We ran r2SCAN+rVV10 on NaBaCd2GeBi (space group P2_1/m, #11) and found that its density is 6.68 g/cm³, its energy above competing phases is 28 meV/atom, its cohesive energy is 2.60 eV/atom and its states at Fermi level is 0.03 per eV per atom.